Calculated properties

| Crystal | Symmetry | Theory | Result | observed |
|---|---|---|---|---|
| ZnMn2O4 | Fddd, #70 | r2SCAN+U+rVV10 | calculated least direct gap 1.53 eV | ZnMn2O4 (spinel, I41/amd): band gap = 1.7 eV (p-type) |
| Na8Ag2Hg2S7 | Fmm2, #42 | r2SCAN | calculated least direct gap 1.11 eV | - |
| NiCr2O4 | I4_1md, #109 | r2SCAN | calculated least direct gap 1.01 eV | NiCr2O4 (spinel, Fd-3m): optical gap = 1.8 eV (ceramic, 298 K, direct-transition plot, UV-Vis absorption) |
| Li2O | P4/n, #85 | HSE06 | calculated least direct gap 6.27 eV | - |
| RbKGe2Cl6 | R3, #146 | HSE06 | calculated least direct gap 4.04 eV | - |
| Cs2PtN2 | Immm | HSE06 | calculated least direct gap 1.89 eV | - |
| RbTeF5 | Cmcm | HSE06 | calculated least direct gap 7.17 eV | - |
| Nb2SiTe4 | P2_1/c, #14 | r2SCAN | calculated least direct gap 0.50 eV | - |
| CaBe(CO3)2 | C2, #5 | HSE06 | calculated least direct gap 7.32 eV; density 2.03 g/cm³ | - |
| RbCuO2 | Cmcm, #63 | r2SCAN | calculated least direct gap 1.74 eV | - |
| pyrargyrite Ag3SbS3 | - | HSE06 | calculated least direct gap 2.14 eV | - |
| NaSbSe2 | P-1 | r2SCANh | calculated least direct gap 1.70 eV; density 4.71 g/cm³ | NaSbSe2 (Fm-3m): band gap = 1.3 eV (298 K, approximate); NaSbSe2 (β, NaCl type, high-temperature modification, Fm-3m): density = 4.68 g/cm³ (directly measured, not X-ray density) |